## ZrNbCN (P4/mmm), -1.5% uniaxial strain along [001]
vdW-DF-cx results
lowest optical phonon at the zone centre (negative if imaginary): 203.4 cm⁻¹

## YInAlN₃ (C2/m)
HSE06@PBE results
calculated smallest direct gap: 2.922 eV